Calculations on the initial uptake of tricarbonyl(trimethylenemethane)ruthenium after the inhibitor (dimethylamino)trimethylsilane (100 Pa; a full layer wherever it stays) on bare TiN(100) vs. a-SiO2, σ(OH) = 4.1 nm⁻² (partial pressure of the precursor: 10 Pa) with transition-state theory on r2SCAN+rVV10 (no better than guessing on published processes) (remark: this method missed its lab check on sticking probabilities; first steps on ideal surfaces, not a film's selectivity; one patch of a glass that a learned potential made; the limits are for a further step that takes 1 s or no time; the reference surface relaxed to a lower form; the slab has a lower form; this approach missed its lab check on selectivity; uptake on SiO2 is rough) yield a lower limit of lg(r_TiN(100)/r_SiO2) at 150 °C of 33.4, a lower limit of lg(r_TiN(100)/r_SiO2) at 250 °C of 24.9, an upper bound on log10(r_TiN(100)/r_SiO2) at 150 °C of 37.0 and an upper bound on log10(r_TiN(100)/r_SiO2) at 250 °C of 33.4.